Calculated properties

Formula	Case	Functional	Remark	Result
BCl₃ on NH-terminated θ-TaN(0001), a complete NH layer occupying the next N sites	molecular adsorbate, areal density 1.12 nm⁻²	vdW-DF2	an idealized termination; a bond of the surface opens	length of the shortest adsorbate-to-surface B-N bond 1.51 Å
BF₃/TiN(100), clean surface	molecular adsorbate, areal density 0.86 nm⁻²	vdW-DF2	-	length of the shortest adsorbate-to-surface B-N bond 1.52 Å
BCl₃ on AlN(0001) with 75% of top Al sites capped by NH₂ and 25% by NH₃	molecular adsorbate, areal density 1.00 nm⁻²	r²SCAN+rVV10	the slab has an unscreened polarization field	length of the shortest adsorbate-to-surface B-N bond 1.60 Å; smallest H-acceptor separation among surface-donated N-H···Cl hydrogen bonds 2.26 Å; largest Δd(B-Cl) on adsorption 0.154 Å